DFT results

| Formula | Space group | Functional | Result |
|---|---|---|---|
| Sn₄Ni₁₅Mg | P4/mmm | r2SCAN | average volume of magnesium atoms by Bader partitioning 4.8 Å³; average volume of nickel atoms by Bader partitioning 12.3 Å³; average volume of tin atoms by Bader partitioning 14.7 Å³ |
| Ta6C3N | R3 | r2SCAN | average volume of tantalum atoms by Bader partitioning 13.9 Å³; average volume of carbon atoms by Bader partitioning 11.0 Å³; average volume of nitrogen atoms by Bader partitioning 10.0 Å³ |
| BiYSr₂O₆ | Fm3̄m | r2SCAN | average volume of strontium atoms by Bader partitioning 18.6 Å³; average volume of yttrium atoms by Bader partitioning 11.4 Å³; average volume of bismuth atoms by Bader partitioning 11.5 Å³; average volume of oxygen atoms by Bader partitioning 15.5 Å³ |
| Al₄Nb₂Zr | I4/mmm | r2SCAN | average volume of zirconium atoms by Bader partitioning 16.7 Å³; average volume of niobium atoms by Bader partitioning 18.4 Å³; average volume of aluminum atoms by Bader partitioning 17.3 Å³ |
| MgCaK₂As₂ | P4̄m2 | r2SCAN+rVV10 | average volume of potassium atoms by Bader partitioning 24.4 Å³; average volume of calcium atoms by Bader partitioning 14.5 Å³; average volume of magnesium atoms by Bader partitioning 8.3 Å³; average volume of arsenic atoms by Bader partitioning 52.2 Å³ |
| GaNa₄KO₄ | Pbca | r2SCAN | average volume of potassium atoms by Bader partitioning 19.6 Å³; average volume of sodium atoms by Bader partitioning 9.1 Å³; average volume of gallium atoms by Bader partitioning 9.1 Å³; average volume of oxygen atoms by Bader partitioning 19.9 Å³ |
| WRb₃F₈ | Cmc2₁ | r2SCAN+U | average volume of rubidium atoms by Bader partitioning 25.2 Å³; average volume of tungsten atoms by Bader partitioning 9.4 Å³; average volume of fluorine atoms by Bader partitioning 15.3 Å³ |
| CaPd4AuSn2 | R-3m | r2SCAN | average volume of calcium atoms by Bader partitioning 11.9 Å³; average volume of palladium atoms by Bader partitioning 18.8 Å³; average volume of gold atoms by Bader partitioning 18.5 Å³; average volume of tin atoms by Bader partitioning 19.0 Å³ |
| Mo₆NaSe₈ | R3̄ | r2SCAN | average volume of sodium atoms by Bader partitioning 10.2 Å³; average volume of molybdenum atoms by Bader partitioning 14.1 Å³; average volume of selenium atoms by Bader partitioning 28.3 Å³ |
| GeH₃SBr₃ | Pc | r2SCAN+rVV10 | average volume of germanium atoms by Bader partitioning 18.5 Å³; average volume of hydrogen atoms by Bader partitioning 5.0 Å³; average volume of sulfur atoms by Bader partitioning 25.8 Å³; average volume of bromine atoms by Bader partitioning 38.0 Å³ |
| FeSr₂O₃ | Immm | r2SCAN+U | average volume of strontium atoms by Bader partitioning 16.4 Å³; average volume of iron atoms by Bader partitioning 12.7 Å³; average volume of oxygen atoms by Bader partitioning 14.8 Å³ |
| Au₃Na₂RbP₂ | R3̄m | r2SCAN | average volume of rubidium atoms by Bader partitioning 27.0 Å³; average volume of sodium atoms by Bader partitioning 10.7 Å³; average volume of gold atoms by Bader partitioning 26.9 Å³; average volume of phosphorus atoms by Bader partitioning 31.0 Å³ |